gaseous Al2Cl6, name: aluminium trichloride dimer by ωB97X-D3(BJ) -> aluminum–aluminum distance 3.129 Å, minimum Al-Cl distance 2.072 Å
hexagonal ruthenium metal (P6₃/mmc), complex of two aluminum atoms replacing two ruthenium atoms, 96-atom host supercell by DFT (r2SCAN) -> d(Al–Al) in the lowest-energy structure found 5.05 Å
gaseous [AlMe2(OiPr)]2, name: isopropoxodimethylaluminium dimer by ωB97X-D3(BJ) -> aluminum–aluminum distance 2.800 Å, minimum Al-C distance 1.957 Å, minimum Al-O distance 1.854 Å